Computed values

compound & case & theory & remark & result \\
\hline
Ir(CH2CHCH2)3* → Ir(CH2CHCH2)2(CH2CHCH)* + H* on Ir(111) precovered with 3.1 CH2CHCH2/nm² & slab cell with a surface area of 1.61 nm² & harmonic transition-state theory on r2SCAN+rVV10//rev-vdW-DF2 & the same calculation in rev-vdW-DF2 missed its lab check on clean surfaces' barriers; the barrier may be far too high, as the path may not begin at the reactant's lowest pose; any barrier to entering the layer is left out; may be too fast, as any rise to the separated fragments isn't counted & log10 γ (reaction probability per gas-phase collision with the surface, no blocking by the layer, 300 °C) 0.0 \\
the reaction CoH(PF3)4* → Co(PF3)4* + H* on Co/Si-terminated CoSi(100) precovered with 2.6 N(CH3)2 per nm² & 1.56 nm² cell & harmonic transition-state theory on optB88-vdW//rev-vdW-DF2 & the same calculation in rev-vdW-DF2 missed its lab check on clean surfaces' barriers; may be too fast, as any rise to the separated fragments isn't counted & log10 γ (reaction probability per gas-phase collision with the surface, no blocking by the layer, 300 °C) -0.4 \\
reaction Sc(MeCp)3* → Sc(cyclo[C(CH2)CHCHCHCH])(MeCp)2* + H* on Sc/Si-terminated ScSi(010) (axes c < a < b) & - & harmonic transition-state theory on RPBE//rev-vdW-DF2 & - & log10 of the reactive sticking coefficient at 300 °C -15.0 \\
reaction of 1,3-cyclohexadiene (chd*) to cyclo[CH2CHCHCHCHCH]* + H* on PF3-covered Rh(111) with 3.0 PF3 per nm² & 1.01 nm² cell, chd: 1,3-cyclohexadiene & harmonic transition-state theory on optB88-vdW//rev-vdW-DF2 & the same calculation in rev-vdW-DF2 missed its lab check on clean surfaces' barriers; any barrier to entering the layer is left out; the saddle is mainly another motion than the bond's breaking; may be too fast, as any rise to the separated fragments isn't counted & log10 γ (reaction probability per gas-phase collision with the surface, no blocking by the layer, 300 °C) 0.0 \\
conversion of surface-bound CH3OH to surface-bound CH3O and one H adatom on Mo(321) with acac preadsorbed at an areal density of 1.8 nm⁻² & 1.67 nm² cell, acac: acetylacetonate & harmonic transition-state theory on optB88-vdW//rev-vdW-DF2 & the same calculation in rev-vdW-DF2 missed its lab check on clean surfaces' barriers; the layer has a lower arrangement that the search missed; any barrier to entering the layer is left out & log10 γ (reaction probability per gas-phase collision with the surface, no blocking by the layer, 300 °C) 0.0 \\
the reaction (CH3)3CNH2* → CH3C(CH2)(CH3)NH2* + H* on Ru(0001) precovered with 5.9 Cl per nm² & 1.02 nm² cell & harmonic transition-state theory on RPBE//rev-vdW-DF2 & any barrier to entering the layer is left out; may be too fast, as any rise to the separated fragments isn't counted & log10 γ (reaction probability per gas-phase collision with the surface, no blocking by the layer, 300 °C) -16.8 \\
the reaction SiH2I2* → SiHI2* + H* on Si-terminated tetragonal WSi2(112) precovered with 6.4 Br per nm² & 1.24 nm² cell & harmonic transition-state theory on rev-vdW-DF2 & this method missed its lab check on clean surfaces' barriers; the layer has a lower arrangement that the search missed; the surface itself rearranges; the layer rearranges into a higher form than its reference, and a lower one may exist & log10 γ (reaction probability per gas-phase collision with the surface, no blocking by the layer, 300 °C) -15.0 \\
reaction IrCl(CO)3* → Ir(CO)3* + Cl* on Si-terminated IrSi(011) (axes b < a < c) precovered with 10.2 H per nm² & slab cell with a surface area of 1.57 nm² & harmonic transition-state theory on RPBE//rev-vdW-DF2 & the layer rearranges into a higher form than its reference, and a lower one may exist; any barrier to entering the layer is left out; may be too fast, as any rise to the separated fragments isn't counted & log10 γ (reaction probability per gas-phase collision with the surface, no blocking by the layer, 300 °C) -10.2 \\
the reaction HCl* → Cl* + H* on Si-terminated Mo3Si(110) precovered with 11.8 O per nm² & 1.35 nm² cell & harmonic transition-state theory on RPBE//rev-vdW-DF2 & the layer has a lower arrangement that the search missed; the surface itself rearranges & log10 γ (reaction probability per gas-phase collision with the surface, no blocking by the layer, 300 °C) -8.2 \\
the reaction Al(CH3)2Cl* → Al(CH3)2* + Cl* on Al/Co-terminated CoAl(110) precovered with 6.6 CO per nm² & 0.91 nm² cell & harmonic transition-state theory on r2SCAN+rVV10//rev-vdW-DF2 & the same calculation in rev-vdW-DF2 missed its lab check on clean surfaces' barriers; any barrier to entering the layer is left out; the slab's lower magnetic state isn't used; may be too fast, as any rise to the separated fragments isn't counted & log10 γ (reaction probability per gas-phase collision with the surface, no blocking by the layer, 300 °C) -0.7 \\
elementary step AlCl2F* → AlCl2* + F* on IrAl(110) (Al/Ir termination) precovered with 11.7 F nm⁻² & slab cell with a surface area of 1.02 nm² & harmonic transition-state theory on r2SCAN+rVV10//rev-vdW-DF2 & the same calculation in rev-vdW-DF2 missed its lab check on clean surfaces' barriers; the layer has a lower arrangement that the search missed; the surface itself rearranges; the layer rearranges into a higher form than its reference, and a lower one may exist; may include a further rebuilding of the surface; any barrier to entering the layer is left out; only an estimate, as no saddle converged; may be too fast, as any rise to the separated fragments isn't counted & log10 γ (reaction probability per gas-phase collision with the surface, no blocking by the layer, 300 °C) -0.4 \\
the reaction Ti(CH3)2Cp2* → Ti(CH2)(CH3)Cp2* + H* on Si-terminated C54-TiSi2(111) precovered with 13.2 H per nm² & 1.82 nm² cell & harmonic transition-state theory on optB88-vdW//rev-vdW-DF2 & the same calculation in rev-vdW-DF2 missed its lab check on clean surfaces' barriers; the layer has a lower arrangement that the search missed; the barrier may be too high, as the path starts above the reactants' lowest state; the surface itself rearranges; counts from the reactant's rearranged layer; the top may be too high, as its layer is in a higher form than the reactant's; the search may have missed a lower arrangement of the layer; may include a further rebuilding of the surface; only an estimate, as no saddle converged; may be too fast, as any rise to the separated fragments isn't counted & log10 γ (reaction probability per gas-phase collision with the surface, no blocking by the layer, 300 °C) -16.0 \\
reaction Si2Cl6* → 2 SiCl3* on Si-terminated PtSi(011) (axes b < a < c) precovered with 5.7 Cl per nm² & slab cell with a surface area of 1.58 nm² & harmonic transition-state theory on optB88-vdW//rev-vdW-DF2 & the same calculation in rev-vdW-DF2 missed its lab check on clean surfaces' barriers; the layer rearranges into a higher form than its reference, and a lower one may exist; a lower path, on which other bonds change too, may exist; may be too fast, as any rise to the separated fragments isn't counted & log10 γ (reaction probability per gas-phase collision with the surface, no blocking by the layer, 300 °C) -34.3 \\
the reaction SiH2I2* → SiH2I* + I* on Ru/Si-terminated CsCl-type RuSi(110) precovered with 12.3 F per nm² & 0.97 nm² cell & harmonic transition-state theory on r2SCAN+rVV10//rev-vdW-DF2 & the same calculation in rev-vdW-DF2 missed its lab check on clean surfaces' barriers; the layer has a lower arrangement that the search missed; the surface itself rearranges; counts from the reactant's rearranged layer; the top may be too high, as its layer is in a higher form than the reactant's; may include a further rebuilding of the surface; only an estimate, as no saddle converged; further bonds break past the saddle & log10 γ (reaction probability per gas-phase collision with the surface, no blocking by the layer, 300 °C) -12.1 \\
dissociation of adsorbed MoO2Cl2 into MoO2Cl* and Cl* on Si-terminated MoSi2(112) (tetragonal phase) bearing 4.0 N(CH3)2 per nm² & slab cell with a surface area of 1.24 nm² & harmonic transition-state theory on rev-vdW-DF2 & this method missed its lab check on clean surfaces' barriers; the saddle has no imaginary mode on a rigid slab; the surface itself rearranges; any barrier to entering the layer is left out; may be too fast, as any rise to the separated fragments isn't counted & log10 γ (reaction probability per gas-phase collision with the surface, no blocking by the layer, 300 °C) 0.0 \\
SiCl4* → SiCl3* + Cl* step on Si-terminated TaSi2(10-12) at a CH3O precoverage of 6.5 nm⁻² & slab cell with a surface area of 1.53 nm² & harmonic transition-state theory on RPBE//rev-vdW-DF2 & the barrier may be too high, as the path starts above the reactants' lowest state; the surface itself rearranges; the layer rearranges into a higher form than its reference, and a lower one may exist; the barrier may be too low, as DFT didn't follow the whole path; may be too fast, as any rise to the separated fragments isn't counted & log10 γ (reaction probability per gas-phase collision with the surface, no blocking by the layer, 300 °C) -22.1 \\
the reaction AlI3* → AlI2* + I* on Al-terminated Al3Ta(110) precovered with 7.2 Br per nm² & 1.4 nm² cell & harmonic transition-state theory on optB88-vdW//rev-vdW-DF2 & the same calculation in rev-vdW-DF2 missed its lab check on clean surfaces' barriers; the layer has a lower arrangement that the search missed; the surface itself rearranges; counts from the reactant's rearranged layer; may include a further rebuilding of the surface; any barrier to entering the layer is left out; may be too fast, as any rise to the separated fragments isn't counted & log10 γ (reaction probability per gas-phase collision with the surface, no blocking by the layer, 300 °C) -0.6 \\
dissociation of adsorbed Al(CH3)Cl2 into adsorbed Al(CH3)Cl and Cl on Co(0001) & - & harmonic transition-state theory on r2SCAN+rVV10//rev-vdW-DF2 & the same calculation in rev-vdW-DF2 missed its lab check on barriers; further bonds break past the saddle & log10 of the reactive sticking coefficient at 300 °C 0.0 \\